First-principles data

## LiZnP [Cmc21]
AFQMC results
cohesive energy: 2.716 eV/atom

## Sb₃GaP₄ [P3m1]
MACE-MPA-0 (machine-learned potential) results
volume: 29.8 Å³/atom

## GaIn₃As₄ [P2/m], at 1.5 gigapascals
PBEsol results
lowest optical phonon at the zone centre (negative if imaginary): 26.69 cm⁻¹

## Na₃LiSe₂ [P4̄m2]
HSE06 results
calculated band gap: 3.25 eV

## TiPt₃ [I4/mmm], at the lattice parameters of TiAl₃
HSE12s results
density of states within about 0.2 eV of the Fermi level: 0.380 states/eV per atom
mean Fermi velocity: 5.698 10⁵ m/s

## divanadium hydride [C2/m]
RPA@r2SCAN results
formation energy: -0.13 eV/atom

## Au₂BrI [P4̄2₁m], at 1 gigapascals
SCAN results
calculated band gap: 1.56 eV

## Sn₂Cd₃SSe₄ [R3m]
PBEsol results
remark: without LO-TO splitting
highest zone-center phonon: 206 cm-1

## Zn₅STe₄ [R3m], +3.38% shear, axes [112̄0] and [0001]
r2SCAN results
calculated band gap: 0.95 eV

## LiGaO2 [I-42d]
MACE-MPA-0 (machine-learned potential) results
formation energy: -2.15 eV/atom

## Ge₃Si₅ [P4̄3m]
PET-OMAD-S (machine-learned potential) results
volume: 20.9 Å³/atom

## Hg₄SnS₄Te [R3m]
HSE06 results
density of states within about 0.2 eV of the Fermi level: 0.184 states/eV per atom

## Y₄AgIn [P4/mmm]
r2SCAN results
volume: 28.2 Å³/atom

## V₂CGe [R3m]
rSCAN results
formation energy: -0.53 eV/atom

## MgHg4S4Se [R3m], +0.8% biaxial strain in the (0001) plane
r2SCAN results
volume: 26.3 Å³/atom

## wolframite-type scandium orthotantalate [P2/c], uniaxially strained by +2% along [100], zero transverse strain
PET-OMat-S+D3(BJ) (machine-learned potential) results
energy relative to the unstrained cell: 3.992 meV/atom
uniaxial stress, positive in tension: 5.397 GPa

## Ta₄Ti₃ [P6/mmm]
SevenNet-l3i5 (machine-learned potential) results
shear modulus (Hill average): 32.46 GPa
Young's modulus (Hill average): 91.56 GPa
elastic constant C11: 218.1 GPa
elastic constant C12: 156.3 GPa
elastic constant C13: 148.9 GPa
elastic constant C33: 192.7 GPa

## Mg₃BeAs₂O [P4/mmm]
HSE06 results
density: 3.146 g/cm³
mean distance to the nearest neighbour: 2.072 Å
lattice constant a: 3.788 Å
lattice constant c: 9.113 Å
mean distance from the As site to its first shell of neighbours: 2.031 Å

## Li₂ScGaTe₄ [I4̄]
SCAN+rVV10 results
volume: 31.5 Å³/atom

## Ba₂BeN₂ [I4/mmm], +0.75% axial strain in the [100] direction
DD-RSH-CAM+SOC results
calculated smallest direct gap: 2.088 eV

## CsKLi₂ZrTe₄ [P2]
HSE06 results
formation energy: -1.18 eV/atom

## MgZn₃Se₃Te [Pmm2]
PBEsol results
bulk modulus: 56 GPa

## Zn₈Se₅Te₃ [P3m1]
LDA results
remark: doubtful: it includes the strain energy of another functional's geometry
formation energy: -0.52 eV/atom

## MoTa₂W₃ [P3̄m1]
EAM (force field) results
bulk modulus: 255 GPa